Compound, System, Method, Remark, Result
(0001)-oriented α-Al₂O₃ with a hydroxylated surface (15.3 bridging OH sites/nm²), "band of the symmetric Si-C stretch of CH3 bonded to Si (one mode per cell) at the reacting site before the step O-SiMe3* + Al2Me6 → O-Al2Me5* + SiMe4 (earlier: SiMe3(NMe2) binds at O-H and loses NMe2 as HNMe2), cell area 1.4 nm²", rev-vdW-DF2, not checked against measurements, IR intensity per cell from the dynamic dipole normal to the surface 15 km/mol
α-cristobalite SiO₂(101) surface with 4.9 single silanol groups per nm², "band of the torsion of OH bonded to Si (one mode per cell) at the reacting site after the step O-H* + HfI4 → O-HfI3* + HI, cell area 1.6 nm²", r²SCAN+rVV10, not checked against measurements; the product may have lower forms, IR intensity per cell from the dynamic dipole normal to the surface 0.1 km/mol
β-Si₃N₄(0001) with NH₂ and NH coverages of 6.0 and 6.0 nm⁻², "band of the symmetric N-H stretch of weakly hydrogen-bonded NH2 bonded to Si (3 modes per cell) at the reacting site before the step N-H* + Si(nPr)(OMe)3 → N-Si(nPr)(OMe)2* + MeOH, cell area 1.5 nm²", rev-vdW-DF2, not checked against measurements, IR intensity per cell from the dynamic dipole normal to the surface 0.0 km/mol
clean Si(001)-2×1, "band of the wag of H bonded to Ge and Si (mixed with the torsion of GeH2 bonded to Ge; one mode per cell) at the reacting site after the step Ge2H6(g) → Ge2H5* + H* (at neighbouring atoms of two dimers in one row (bare Si and bare Si)), 2.4 nm² cell", r²SCAN+rVV10, not checked against measurements; the product may have lower forms, IR intensity per cell from the dynamic dipole normal to the surface 1.4 km/mol
aminated monoclinic HfO₂(001) with 3.8 bridging NH₂ and 3.8 bridging OH per square nanometre, "band of the N-H stretch of NH bonded to two Hf and Mo (one mode per cell) at the reacting site after the step N-H* + MoO2Cl2 → N-MoO2Cl* + HCl, cell area 1.1 nm²", PBEsol, "not checked against measurements; the product may have lower forms; rough, from few k-points", "infrared intensity per cell, sum of the two in-plane polarizations 33 km/mol"
uncovered (0001) face of ruthenium, "band of the Ru-O stretch of O bonded to Mo and Ru (mixed with the Mo-Cl stretch of Cl bonded to Mo; one mode per cell) at the reacting site after the step MoO2Cl2 → MoOCl2* + O*, cell area 1.0 nm²", PBEsol, not checked against measurements; the product may have lower forms, IR intensity per cell from the dynamic dipole normal to the surface 3.9 km/mol
uncovered (111) face of rhodium, "band of the antisymmetric deformation of CH3 bonded to C (the higher in wavenumber of 2 such; 3 modes per cell) at the reacting site after the step ZnEt2 → ZnEt* + Et*, cell area 1.0 nm²", r²SCAN+rVV10, not checked against measurements; the product may have lower forms, IR intensity per cell from the dynamic dipole normal to the surface 0.5 km/mol
uncovered (111) face of iridium, "band of the bend of CH bonded to two C, Ir and Pt (mixed with the C-C stretch of CH bonded to two C and Pt; wag of CH2 bonded to C and Ir; the 4th highest in wavenumber of 5 such; one mode per cell) at the reacting site after the step Pt(MeCp)Me3 → C9H15Pt* + H* (Pt(MeCp)Me3 dissociates at a C-H bond of the ring's methyl), cell area 1.0 nm²", PBEsol, not checked against measurements; the product may have lower forms, IR intensity per cell from the dynamic dipole normal to the surface 0.4 km/mol